Within r2SCAN+rVV10, LiCaN in Pnma is found to have a lowest optical vibration at Γ of 131 cm⁻¹ and a highest vibration at Γ, with the longitudinal shift of 632 cm⁻¹.

Within r2SCAN+rVV10, trigonal LaRaLiCl6 in P3 is found to have a lowest optical vibration at Γ of 67 cm⁻¹, a highest vibration at Γ, with the longitudinal shift of 278 cm⁻¹ and a mean frequency of the polar vibrations of 114 cm⁻¹.

Within r2SCAN+rVV10, GeS2-II is found to have a lowest optical vibration at Γ of 106 cm⁻¹ and a top vibration frequency of 421 cm⁻¹.

Within r2SCAN+rVV10, cubic LiAsF6 in Fm-3m is found to have a lowest optical vibration at Γ of -69 cm⁻¹ and a highest vibration at Γ, with the longitudinal shift of 768 cm⁻¹.

Within r2SCAN+rVV10, orthorhombic Tl2GeI4 in P2_12_12 is found to have a lowest optical vibration at Γ of 19 cm⁻¹ and a highest vibration at Γ, with the longitudinal shift of 155 cm⁻¹.

monoclinic GaZnTeCl3 in C2/m was studied in r2SCAN+rVV10, where its lowest optical vibration at Γ equals 21 cm⁻¹ and its highest vibration at Γ, with the longitudinal shift equals 409 cm⁻¹.

NbS2Cl2 in C2/m was studied in r2SCAN+rVV10, where its lowest optical vibration at Γ equals 95 cm⁻¹ and its highest vibration at Γ, with the longitudinal shift equals 599 cm⁻¹.

Within r2SCAN+rVV10, orthorhombic Lu2S3 in Pnma is found to have a lowest optical vibration at Γ of 47 cm⁻¹ and a highest vibration at Γ, with the longitudinal shift of 358 cm⁻¹.

alpha-TiNBr in Pmmn was studied in r2SCAN+rVV10, where its lowest optical vibration at Γ equals 70 cm⁻¹, its highest vibration at Γ, with the longitudinal shift equals 735 cm⁻¹ and its mean frequency of the polar vibrations equals 158 cm⁻¹.

Within r2SCAN+rVV10, orthorhombic Bi3CsSe5 in Pnma is found to have a lowest optical vibration at Γ of 17 cm⁻¹, a highest vibration at Γ, with the longitudinal shift of 200 cm⁻¹ and a mean frequency of the polar vibrations of 73 cm⁻¹.

Within r2SCAN+rVV10, tetragonal MgRbHF2 in P4/mmm is found to have a lowest optical vibration at Γ of 160 cm⁻¹ and a highest vibration at Γ, with the longitudinal shift of 1248 cm⁻¹.

Within r2SCAN+rVV10, chalcopyrite AlCuTe2 is found to have a lowest optical vibration at Γ of 60 cm⁻¹ and a highest vibration at Γ, with the longitudinal shift of 334 cm⁻¹.

Within r2SCAN+rVV10, monoclinic W2ScLuN6 in Pc is found to have a lowest optical vibration at Γ of 65 cm⁻¹ and a highest vibration at Γ, with the longitudinal shift of 970 cm⁻¹.

orthorhombic NiTiZr in Imma was studied in r2SCAN meta-GGA, where its lowest optical vibration at Γ equals -98 cm⁻¹ and its highest vibration at Γ, without the longitudinal shift equals 308 cm⁻¹.

tetragonal La2BC2 in I4/mmm was studied in GGA-PBE, where its lowest optical vibration at Γ equals 96 cm⁻¹ and its highest vibration at Γ, without the longitudinal shift equals 1269 cm⁻¹.

Within GGA-PBEsol, tetragonal Tl4PtRbSe2 in P4/mmm is found to have a lowest optical vibration at Γ of 27 cm⁻¹, a highest vibration at Γ, without the longitudinal shift of 128 cm⁻¹ and a frequency of Rb in step with its own copies of 39 cm⁻¹.

Within r2SCAN meta-GGA, orthorhombic LaSb2 in Cmcm is found to have a lowest optical vibration at Γ of -98 cm⁻¹ and a highest vibration at Γ, without the longitudinal shift of 146 cm⁻¹.

Li2PtSe3 in C2/m was studied in r2SCAN+rVV10, where its lowest optical vibration at Γ equals 68 cm⁻¹ and its highest vibration at Γ, with the longitudinal shift equals 368 cm⁻¹.

Within GGA-PBEsol, tetragonal Pt2Pd2Mg4La in I4/mmm is found to have a lowest optical vibration at Γ of 56 cm⁻¹, a highest vibration at Γ, without the longitudinal shift of 331 cm⁻¹ and a frequency of La in step with its own copies of 78 cm⁻¹.

Within r2SCAN+rVV10, monoclinic ZnPb2O2I2 in C2/m is found to have a lowest optical vibration at Γ of 52 cm⁻¹, a highest vibration at Γ, with the longitudinal shift of 579 cm⁻¹ and a least principal static permittivity of 11.63.

LiF in P42/mnm was studied in r2SCAN+rVV10, where its lowest optical vibration at Γ equals 71 cm⁻¹ and its highest vibration at Γ, with the longitudinal shift equals 724 cm⁻¹.

Within r2SCAN+rVV10, orthorhombic Rb2Te3 in Pnma is found to have a lowest optical vibration at Γ of 29 cm⁻¹ and a highest vibration at Γ, with the longitudinal shift of 159 cm⁻¹.

Within r2SCAN+rVV10, orthorhombic Zn3Li2NaP3 in Imm2 is found to have a lowest optical vibration at Γ of 81 cm⁻¹, a highest vibration at Γ, with the longitudinal shift of 410 cm⁻¹ and a mean frequency of the polar vibrations of 187 cm⁻¹.

BiOI in C2/m was studied in r2SCAN+D4, where its lowest optical vibration at Γ equals 44 cm⁻¹ and its highest vibration at Γ, with the longitudinal shift equals 588 cm⁻¹.